Simulation summary

Q: What does DFT (r2SCAN) give for an O atom (bonded to 2 In and 2 Ga; 3.29 Å from the defect) at an O vacancy holding one H (charge +1; as H on metal; the missing O was bonded to 2 Ga and 1 Zn; nearest metals Ga at 1.8 Å, Ga at 2.1 Å, Zn at 2.7 Å, In at 3.6 Å and In at 3.9 Å) in underdense amorphous InGaZnO4 of density 5.24 g/cm³ (remark: such values missed their lab check; a learned potential made the glass; the sign means little, as η is near 1)?
A: The NQCC C_Q for ¹⁷O is 3.45 MHz and the asymmetry parameter η of the electric field gradient tensor is 0.92.